Formula; Method; Remark; Result
ZrTe2(0001) [P-3m1] on a RbTmO2(0001) [R-3m] substrate; r2SCAN+rVV10; this method failed a lab check: work of separation; work of separation per unit area 0.44 J m⁻²
Sc(0001) coating on Ti2N(101) (anti-rutile type); r2SCAN+rVV10; -; "interface separation energy 3.22 J m⁻²; work of adhesion (limited to the metal's work of cohesion) 3.00 J m⁻²; wetting angle θ 0 degrees; interface spacing 1.69 Å"
Bi(01-12) [R-3m] on a SrSiO3(10-1) [C2/c] substrate; r2SCAN+rVV10; this method failed a lab check: work of separation; work of separation per unit area 0.35 J m⁻²
Ba2Nb5O9(001) [P4/mmm] on a LiPd(10-10) [P-6m2] substrate; r2SCAN+rVV10; -; "work of separation per unit area 1.90 J m⁻²; minimum interfacial distance 1.86 Å; contact potential V_c -0.17 eV"
Nb5B6(010) [Cmmm] on a GaP(110) [F-43m] substrate; r2SCAN+rVV10; this method failed a lab check: work of separation; work of separation per unit area 3.25 J m⁻²
Zr(0001) [P63/mmc] on a VN(100) [Fm-3m] substrate; r2SCAN+rVV10; -; "work of separation per unit area 3.67 J m⁻²; minimum interfacial distance 2.15 Å; contact potential V_c 0.58 eV"
LaRh2(100) [Fd-3m] on a BaSrTi2O6(110) [I4mm] [perovskite (100)] substrate; r2SCAN+rVV10; this method failed a lab check: work of separation; work of separation per unit area 2.16 J m⁻²
AlF3(01-12) [R-3c] on a Ba2HfS4(001) [I4/mmm] substrate; r2SCAN+rVV10; -; "work of separation per unit area 0.84 J m⁻²; minimum interfacial distance 2.46 Å; dipole potential step across the interface 3.34 eV"
LaCuO3(11-20) [R-3c] on a PrNbO4(010) [C2/c] substrate; r2SCAN+rVV10; this method failed a lab check: work of separation; work of separation per unit area 1.41 J m⁻²
MgSe(100) [Fm-3m] on a Sc2O3(110) [Ia-3] substrate; r2SCAN+rVV10; -; "work of separation per unit area 0.87 J m⁻²; minimum interfacial distance 2.00 Å; dipole potential step across the interface 1.39 eV"
Pm-3m ZrIr3(111) on Fm-3m Ir(111); r2SCAN+rVV10; -; "work of separation per unit area 5.85 J m⁻²; minimum interfacial distance 2.67 Å; contact potential V_c -0.79 eV"
MoP(0001) [P-6m2] on a Bi2O2Se(112) [I4/mmm] substrate; r2SCAN+rVV10; this method failed a lab check: work of separation; work of separation per unit area 2.66 J m⁻²
SnTe(111) [Fm-3m] on a MgAl2C2(0001) [P-3m1] substrate; r2SCAN+rVV10; -; "work of separation per unit area 0.45 J m⁻²; minimum interfacial distance 2.79 Å; dipole potential step across the interface 0.32 eV"
SrTiO3(100) [Pm-3m] on a BaMoO4(001) [I41/a] substrate; r2SCAN+rVV10; -; "work of separation per unit area 1.19 J m⁻²; minimum interfacial distance 2.18 Å; dipole potential step across the interface 0.73 eV"
P63/m Ba4Ta2O9(10-12) on Pnma Mg2SiO4(100); r2SCAN+rVV10; -; "work of separation per unit area 1.23 J m⁻²; minimum interfacial distance 1.89 Å; dipole potential step across the interface -0.45 eV"
Ca(111) coating on W2B(101) (CuAl2 type); r2SCAN+rVV10; -; "interface separation energy 2.69 J m⁻²; work of adhesion (limited to the metal's work of cohesion) 1.12 J m⁻²; wetting angle θ 0 degrees; interface spacing 2.16 Å"
K(110) [Im-3m] on a Ge2As2Te5(0001) [P-3m1] substrate; r2SCAN+rVV10; this method failed a lab check: work of separation; work of separation per unit area 0.71 J m⁻²
Cu2CdSiTe4(110) [I-42m] on a HoN(100) [Fm-3m] substrate; r2SCAN+rVV10; -; "work of separation per unit area 0.70 J m⁻²; minimum interfacial distance 1.86 Å; dipole potential step across the interface 1.56 eV"
PtCoO2(01-12) [R-3m] on a LaH2(110) [Fm-3m] substrate; r2SCAN+rVV10; -; "work of separation per unit area 1.95 J m⁻²; minimum interfacial distance 2.46 Å; contact potential V_c 3.44 eV"
Mo(110) on V-ended SrVO3(001) (cubic perovskite structure); r2SCAN+rVV10; -; "interface separation energy 3.52 J m⁻²; work of adhesion (limited to the metal's work of cohesion) 3.52 J m⁻²; wetting angle θ 87 degrees; interface spacing 1.80 Å"
Ga(010) coating on YF3(111) (β-YF3 type); r2SCAN+rVV10; this method failed a lab check: a work of adhesion's change between two substrates; "interface separation energy 0.41 J m⁻²; work of adhesion (limited to the metal's work of cohesion) 0.41 J m⁻²; wetting angle θ 134 degrees"
Sc2C(0001) [P-3m1] on a PtCoO2(0001) [R-3m] substrate; r2SCAN+rVV10; -; "work of separation per unit area 6.30 J m⁻²; minimum interfacial distance 2.00 Å; contact potential V_c -3.54 eV"
CdSe(100) [F-43m] on a ThOS(001) [P4/nmm] substrate; r2SCAN+rVV10; -; "work of separation per unit area 0.33 J m⁻²; minimum interfacial distance 2.77 Å; dipole potential step across the interface 0.25 eV"
Sn(100) on NbB(111) (CrB structure); r2SCAN+rVV10; -; "interface separation energy 2.38 J m⁻²; work of adhesion (limited to the metal's work of cohesion) 1.19 J m⁻²; wetting angle θ 0 degrees; interface spacing 2.23 Å"